Computed values

Within DFT-r2SCAN, Ta$_{3}$Ru in #123 is found to have a compression modulus of 241 GPa.